Computed values

the reaction Rh(CH2CHCH2)2* + O* → Rh(CH2CHCH2)(CH2CHCH)* + OH* on Rh(111) | harmonic transition-state theory on RPBE//rev-vdW-DF2 | base-10 logarithm of the per-site forward rate constant in s⁻¹ at 200 °C and unit coverages: -1.7 | base-10 logarithm of the per-site forward rate constant in s⁻¹ at 300 °C and unit coverages: 0.9 | base-10 logarithm of the per-site forward rate constant in s⁻¹ at 400 °C and unit coverages: 2.7 | lg(k_rev/s⁻¹) at 300 °C, site-normalised, unit coverages: 0.5
the reaction Ru(Cp)* → Ru* + (Cp)* on Ru(0001) | harmonic transition-state theory on rev-vdW-DF2 (remark: this method missed its lab check on barriers; DFT didn't follow the whole path) | log10 k_fwd (s⁻¹) at 200 °C: 3.1 | log10 k_fwd (s⁻¹) at 300 °C: 4.6 | log10 k_fwd (s⁻¹) at 400 °C: 5.6 | lg(k_rev/s⁻¹) at 300 °C, site-normalised, unit coverages: 4.5
reaction Al(CH3CH(CH2)CH3)(Cp)* → Al(Cp)* + CH3CH(CH2)CH3* on Al-terminated γ-TiAl(110) | harmonic transition-state theory on r2SCAN+rVV10//rev-vdW-DF2 (remark: the same calculation in rev-vdW-DF2 missed its lab check on barriers; no saddle, as the path falls straight to the products; the slab's lower magnetic state isn't used) | log10 k_fwd (s⁻¹) at 200 °C: 12.0 | log10 k_fwd (s⁻¹) at 300 °C: 12.1 | log10 k_fwd (s⁻¹) at 400 °C: 12.2 | lg(k_rev/s⁻¹) at 300 °C, site-normalised, unit coverages: 10.8
elementary step SiCl3OCH(CH3)2* + * → CH3CH(CH3)O* + SiCl3* on Si-terminated TiSi2(111) in the C54 phase | harmonic transition-state theory on RPBE//rev-vdW-DF2 (remark: only an estimate, as no saddle converged; the reactant is unbound in this method, so this means little) | log10 k_fwd (s⁻¹) at 200 °C: -9.2 | log10 k_fwd (s⁻¹) at 300 °C: -5.6 | log10 k_fwd (s⁻¹) at 400 °C: -3.1
the reaction Mo(OH)* + H* → Mo* + H2O* on Si-terminated tetragonal MoSi2(112) | harmonic transition-state theory on rev-vdW-DF2 (remark: this method missed its lab check on barriers; the saddle is only one stage's, and another may be higher; DFT didn't follow the whole path) | base-10 logarithm of the per-site forward rate constant in s⁻¹ at 200 °C and unit coverages: -5.0 | base-10 logarithm of the per-site forward rate constant in s⁻¹ at 300 °C and unit coverages: -1.9 | base-10 logarithm of the per-site forward rate constant in s⁻¹ at 400 °C and unit coverages: 0.2 | lg(k_rev/s⁻¹) at 300 °C, site-normalised, unit coverages: 12.9
N(CH3)2_ads + H2O_ads → HN(CH3)2_ads + OH_ads over Mo(111) | harmonic transition-state theory on rev-vdW-DF2 (remark: this method missed its lab check on barriers) | base-10 logarithm of the per-site forward rate constant in s⁻¹ at 200 °C and unit coverages: 9.4 | base-10 logarithm of the per-site forward rate constant in s⁻¹ at 300 °C and unit coverages: 9.8 | base-10 logarithm of the per-site forward rate constant in s⁻¹ at 400 °C and unit coverages: 10.1 | lg(k_rev/s⁻¹) at 300 °C, site-normalised, unit coverages: 6.9
reaction chd* → cyclo[CH2CHCHCHCHCH]* + H* on Al-terminated RuAl(100), chd: 1,3-cyclohexadiene | harmonic transition-state theory on r2SCAN+rVV10//rev-vdW-DF2 (remark: the same calculation in rev-vdW-DF2 missed its lab check on barriers; the program warned about an electronic state) | log10 k_fwd (s⁻¹) at 200 °C: 1.9 | log10 k_fwd (s⁻¹) at 300 °C: 3.9 | log10 k_fwd (s⁻¹) at 400 °C: 5.4 | lg(k_rev/s⁻¹) at 300 °C, site-normalised, unit coverages: 6.0 | base-10 logarithm of the reactive sticking coefficient at 300 °C: -0.2
formation of OH* and H* from H2O* on the Mo/N-terminated β-Mo2N(001) slab | harmonic transition-state theory on optB88-vdW//rev-vdW-DF2 (remark: the same calculation in rev-vdW-DF2 missed its lab check on barriers) | log10 k_fwd (s⁻¹) at 200 °C: 8.5 | log10 k_fwd (s⁻¹) at 300 °C: 9.2 | log10 k_fwd (s⁻¹) at 400 °C: 9.7 | lg(k_rev/s⁻¹) at 300 °C, site-normalised, unit coverages: 3.1 | base-10 logarithm of the reactive sticking coefficient at 300 °C: -0.1
*CCHCHCO → *CCHCHC + *O over Ni(111) | harmonic transition-state theory on RPBE//rev-vdW-DF2 | log10 k_fwd (s⁻¹) at 200 °C: -0.1 | log10 k_fwd (s⁻¹) at 300 °C: 2.1 | log10 k_fwd (s⁻¹) at 400 °C: 3.7 | lg(k_rev/s⁻¹) at 300 °C, site-normalised, unit coverages: 2.7
the reaction Ti(NH)Br2* → Ti(NH)Br* + Br* on N/Ti-terminated TiN(100) | harmonic transition-state theory on optB88-vdW//rev-vdW-DF2 (remark: the same calculation in rev-vdW-DF2 missed its lab check on barriers) | log10 k_fwd (s⁻¹) at 200 °C: 2.0 | log10 k_fwd (s⁻¹) at 300 °C: 3.9 | log10 k_fwd (s⁻¹) at 400 °C: 5.2 | lg(k_rev/s⁻¹) at 300 °C, site-normalised, unit coverages: 10.8
reaction CuCl* + BH2* → Cu* + BH2Cl* on Cu(111) | harmonic transition-state theory on RPBE//rev-vdW-DF2 (remark: the saddle is only one stage's, and another may be higher; DFT didn't follow the whole path) | base-10 logarithm of the per-site forward rate constant in s⁻¹ at 200 °C and unit coverages: 10.8 | base-10 logarithm of the per-site forward rate constant in s⁻¹ at 300 °C and unit coverages: 11.1 | base-10 logarithm of the per-site forward rate constant in s⁻¹ at 400 °C and unit coverages: 11.3 | lg(k_rev/s⁻¹) at 300 °C, site-normalised, unit coverages: 11.6
the reaction Ir(MeCp)(cod)* + O* → Ir(cyclo[CCH2CH2CHCHCH2CH2CH])(MeCp)* + OH* on Ir(211), cod: 1,5-cyclooctadiene | harmonic transition-state theory on r2SCAN+rVV10//rev-vdW-DF2 (remark: the same calculation in rev-vdW-DF2 missed its lab check on barriers) | base-10 logarithm of the per-site forward rate constant in s⁻¹ at 200 °C and unit coverages: -2.4 | base-10 logarithm of the per-site forward rate constant in s⁻¹ at 300 °C and unit coverages: 0.1 | base-10 logarithm of the per-site forward rate constant in s⁻¹ at 400 °C and unit coverages: 1.9 | lg(k_rev/s⁻¹) at 300 °C, site-normalised, unit coverages: -12.6
SiCl3N(C(CH3)(NCH3))(CH3)* → SiCl2N(C(CH3)(NCH3))(CH3)* + Cl* on the Ni-terminated δ-Ni2Si(100) surface (b < a < c) | harmonic transition-state theory on optB88-vdW//rev-vdW-DF2 (remark: the same calculation in rev-vdW-DF2 missed its lab check on barriers; a lower, chelated state may have been missed; DFT didn't follow the whole path) | log10 k_fwd (s⁻¹) at 200 °C: 7.7 | log10 k_fwd (s⁻¹) at 300 °C: 8.4 | log10 k_fwd (s⁻¹) at 400 °C: 8.8
CH3CH(CH2)CH3 detachment on Al/Rh-terminated RhAl(110) (Al(CH3CH(CH2)CH3)(acac) → Al(acac) + CH3CH(CH2)CH3, all species adsorbed), acac: acetylacetonate | harmonic transition-state theory on RPBE//rev-vdW-DF2 | log10 k_fwd (s⁻¹) at 200 °C: 12.3 | log10 k_fwd (s⁻¹) at 300 °C: 12.7 | log10 k_fwd (s⁻¹) at 400 °C: 13.1 | lg(k_rev/s⁻¹) at 300 °C, site-normalised, unit coverages: 4.7
C2H2(ads) → 2 CH(ads) on NiSi(111) with Ni/Si termination | harmonic transition-state theory on RPBE//rev-vdW-DF2 | log10 k_fwd (s⁻¹) at 200 °C: -5.0 | log10 k_fwd (s⁻¹) at 300 °C: -1.9 | log10 k_fwd (s⁻¹) at 400 °C: 0.4 | lg(k_rev/s⁻¹) at 300 °C, site-normalised, unit coverages: 0.0 | base-10 logarithm of the reactive sticking coefficient at 300 °C: -0.4
the reaction NbCl5* + H* → NbCl4* + HCl* on Si-terminated NbSi2(10-12) | harmonic transition-state theory on rev-vdW-DF2 (remark: this method missed its lab check on barriers; a lower path, on which other bonds change too, may exist) | base-10 logarithm of the per-site forward rate constant in s⁻¹ at 200 °C and unit coverages: -7.9 | base-10 logarithm of the per-site forward rate constant in s⁻¹ at 300 °C and unit coverages: -4.1 | base-10 logarithm of the per-site forward rate constant in s⁻¹ at 400 °C and unit coverages: -1.5 | lg(k_rev/s⁻¹) at 300 °C, site-normalised, unit coverages: 2.3
the reaction CoHCl* → CoCl* + H* on Al/Co-terminated CoAl(110) | harmonic transition-state theory on RPBE//rev-vdW-DF2 (remark: the program warned about an electronic state) | log10 k_fwd (s⁻¹) at 200 °C: 13.0 | log10 k_fwd (s⁻¹) at 300 °C: 13.1 | log10 k_fwd (s⁻¹) at 400 °C: 13.1 | lg(k_rev/s⁻¹) at 300 °C, site-normalised, unit coverages: 10.0
reaction CHC* → CH* + C* on Si-terminated HfSi(210) (axes b < c < a) | harmonic transition-state theory on RPBE//rev-vdW-DF2 (remark: the surface itself rearranges) | log10 k_fwd (s⁻¹) at 200 °C: -5.2 | log10 k_fwd (s⁻¹) at 300 °C: -2.0 | log10 k_fwd (s⁻¹) at 400 °C: 0.3 | lg(k_rev/s⁻¹) at 300 °C, site-normalised, unit coverages: 3.4
transfer of one chlorine atom from AlCl3* to the surface, leaving AlCl2*, on Al/Ni-terminated NiAl(110) at an initial coverage of 12.8 Al* per nm², cell cross-section 0.94 nm^2 | harmonic transition-state theory on r2SCAN+rVV10//rev-vdW-DF2 (remark: the same calculation in rev-vdW-DF2 missed its lab check on clean surfaces' barriers; the barrier may be too high, as the path starts above the reactants' lowest state; the surface itself rearranges; may be too fast, as any rise to the separated fragments isn't counted) | log10 k_fwd (s⁻¹) at 200 °C: 7.7 | log10 k_fwd (s⁻¹) at 300 °C: 8.6 | log10 k_fwd (s⁻¹) at 400 °C: 9.3 | base-10 logarithm of the reactive sticking coefficient at 300 °C: 0.0
surface reaction TiI2(ads) + H(ads) → TiI(ads) + HI(ads) on Si-terminated TiSi(210) (lattice parameters b < c < a) | harmonic transition-state theory on RPBE//rev-vdW-DF2 (remark: no saddle, and the path may rise further) | base-10 logarithm of the per-site forward rate constant in s⁻¹ at 200 °C and unit coverages: -8.3 | base-10 logarithm of the per-site forward rate constant in s⁻¹ at 300 °C and unit coverages: -4.4 | base-10 logarithm of the per-site forward rate constant in s⁻¹ at 400 °C and unit coverages: -1.7 | lg(k_rev/s⁻¹) at 300 °C, site-normalised, unit coverages: 11.5
SiF* + H* → HF* + Si* on an Si-terminated Mo3Si(110) slab | harmonic transition-state theory on optB88-vdW//rev-vdW-DF2 (remark: the same calculation in rev-vdW-DF2 missed its lab check on barriers) | base-10 logarithm of the per-site forward rate constant in s⁻¹ at 200 °C and unit coverages: -4.7 | base-10 logarithm of the per-site forward rate constant in s⁻¹ at 300 °C and unit coverages: -1.5 | base-10 logarithm of the per-site forward rate constant in s⁻¹ at 400 °C and unit coverages: 0.8 | lg(k_rev/s⁻¹) at 300 °C, site-normalised, unit coverages: 6.0
*CH3N(CH2)NH2 → *CH3N(CH)NH2 + *H over Co(0001) | harmonic transition-state theory on rev-vdW-DF2 (remark: this method missed its lab check on barriers) | log10 k_fwd (s⁻¹) at 200 °C: 9.1 | log10 k_fwd (s⁻¹) at 300 °C: 9.9 | log10 k_fwd (s⁻¹) at 400 °C: 10.4 | lg(k_rev/s⁻¹) at 300 °C, site-normalised, unit coverages: 7.7
reaction Al(C2H5)2(Cp)* → Al(C2H5)(Cp)* + C2H5* on Al-terminated Al3Ti(110) | harmonic transition-state theory on r2SCAN+rVV10//rev-vdW-DF2 (remark: the same calculation in rev-vdW-DF2 missed its lab check on barriers; the barrier may be far too high, as the path may not begin at the reactant's lowest pose; the saddle is mainly another motion than the bond's breaking) | log10 k_fwd (s⁻¹) at 200 °C: 6.3 | log10 k_fwd (s⁻¹) at 300 °C: 7.6 | log10 k_fwd (s⁻¹) at 400 °C: 8.4 | lg(k_rev/s⁻¹) at 300 °C, site-normalised, unit coverages: 3.9 | base-10 logarithm of the reactive sticking coefficient at 300 °C: -1.6
elementary step SiClI3* + * → SiI3* + Cl* on tetragonal WSi2(112) with Si termination | harmonic transition-state theory on r2SCAN+rVV10//rev-vdW-DF2 (remark: the same calculation in rev-vdW-DF2 missed its lab check on barriers; an adsorbate has partly split) | log10 k_fwd (s⁻¹) at 200 °C: 7.2 | log10 k_fwd (s⁻¹) at 300 °C: 8.2 | log10 k_fwd (s⁻¹) at 400 °C: 8.8